optB88-vdW//r2SCAN+rVV10 gives the reaction C5H7N2* + H2 → IMe + H* at a full inhibitor layer of 1,3-dimethylimidazol-2-ylidene (bound by IMe → C5H7N2* + ½ H2; 3.4 per nm²) on bare Cu(111) (1.48 nm² cell) (remark: r2SCAN+rVV10 missed its lab check on layers' densities and losses) a ΔE_rxn (separated reactants → adsorbed products) of -0.76 eV, a ΔE_rxn (separated reactants → separated products) of 0.55 eV, an energy of the separated products relative to the separated reactants, with surface annealing of 0.42 eV and a by-product desorption energy of 1.31 eV.
transition-state theory on r2SCAN+rVV10 gives the reaction MoCl5 → MoCl4* + Cl* at a full inhibitor layer of butylphosphonic acid (bound by BuPO3H2 → PC4H10O3* + ½ H2; 5.4 per nm²) on bare Co(0001) (1.47 nm² cell, gas at 10 Pa) (remark: not checked against measurements; a surface atom is drawn up, over an unknown barrier; an upper limit; from a constrained structure, not a true saddle; the adsorbed precursor is ionized, so this holds only at about one per cell; the final products' energy is unknown; the true top may be higher; with estimated vibrations) a log10(net TOF / s⁻¹) at 250 °C, without competing reactions of -22.6, a log10(net TOF / s⁻¹) at 400 °C, without competing reactions of -17.8 and a log10(net TOF / s⁻¹) at 550 °C, without competing reactions of -14.6.
transition-state theory on r2SCAN+rVV10 predicts that the reaction MoO2Cl2 → MoO2Cl* + Cl* at a full inhibitor layer of hexafluoroacetylacetone (enol) (bound by Hhfac → C5HO2F6* + ½ H2; 2.8 per nm²), less one molecule per cell, on clean (100) surface of TiN (A = 1.78 nm², P = 10 Pa) (remark: not checked against measurements; its electronic state is in doubt; with estimated vibrations) has a log10 of the attempt frequency for reaction from the adsorbed state in s⁻¹ at 400 °C of 13.2 and a log10(k/s⁻¹) from the adsorbed state at 400 °C of 8.1.
transition-state theory on optB88-vdW//r2SCAN+rVV10 predicts that the reaction O-H* + Hf(OiPr)4 → O-Hf(OiPr)3* + iPrOH (Hf(OiPr)4 = tetraisopropoxohafnium) at a full inhibitor layer of bis(dimethylamino)dimethylsilane (bound by SiMe2(NMe2)2 + H* → SiC4H12N* + C2H7N; 1.7 per nm²) on a-HfO2 with a surface OH coverage of 6.7 per nm² (A = 1.19 nm², P = 10 Pa) (remark: not checked against measurements; a surface atom is drawn up, over an unknown barrier; crowded by its periodic images; from a constrained structure, not a true saddle; one patch of a glass that a learned potential made; the top may be a constrained point on the way into the layer; with estimated vibrations) has a log10(net TOF / s⁻¹) at 150 °C, without competing reactions of -4.4, a log10(net TOF / s⁻¹) at 250 °C, without competing reactions of -4.3 and a log10(net TOF / s⁻¹) at 350 °C, without competing reactions of -4.4.